{"formula": "alpha-PbBiVO5", "xc": "r2SCAN meta-GGA", "minimum matching area on Ge(001) within 2% lattice mismatch [Å²]": 161, "misfit strain for the best simple lattice match to Ge(001) [%]": 7.8}
{"formula": "SrBi2Nb2O9", "sg": "Cmc21", "xc": "r2SCAN meta-GGA", "minimum matching area on Ge(001) within 2% lattice mismatch [Å²]": 32, "misfit strain for the best simple lattice match to Ge(001) [%]": 1.8}